DFT results

At the SevenNet-0 (machine-learned potential) level, a sheet of WSe2 (remark: without LO-TO splitting) shows a maximum zone-center phonon frequency (no LO-TO splitting) of 292 1/cm.
According to SevenNet-l3i5 (machine-learned potential), Ta2ScYO8 in P2 has a volume of 13 Å^3/atom.
According to r2SCAN+D3(BJ), Se5S in P1 (-1% axial strain in the [001] direction) (remark: doubtful) has a direction-averaged hole mass mh (harmonic mean) of 0.408 mₑ.
According to PBE, a sheet of GeBi2Te4 (remark: doubtful) has an EA of 4.3 eV.